indium(I) bromide, freestanding sheet | r2SCAN | electron affinity 2.5 eV
GaS, sheet, +2.4% biaxial strain in its plane | r²SCAN+D4 | electron affinity 3.9 eV
AlFeP2S6, atomically thin sheet | r2SCAN | electron affinity 3.8 eV
caesium selenide, freestanding sheet | r2SCAN | electron affinity 0.6 eV
SnGeSe2, sheet | LDA | electron affinity 4.1 eV
indium monoselenide, freestanding sheet | PBE | electron affinity 4.7 eV
ordered MoTe$_{1.5}$S$_{0.5}$, freestanding sheet, +2.4% biaxial strain in its plane | PBEsol (remark: doubtful) | electron affinity 3.9 eV
MoSeTe, freestanding sheet | PBEsol (remark: doubtful) | electron affinity 3.5 eV
InScSTe$_2$, freestanding sheet | HSEsol (remark: doubtful) | electron affinity 4.6 eV
GeGaSbTe$_4$, freestanding sheet | HSE06 (remark: doubtful) | electron affinity 5.0 eV
ordered W$_{0.5}$Mo$_{0.5}$SSe, freestanding sheet, +3.2% uniaxial strain along a shortest lattice vector, other dimensions held | PBE | electron affinity 4.2 eV
SnGeS2, sheet, on the lattice of SnGeSe2 | PBE (remark: doubtful) | electron affinity 3.7 eV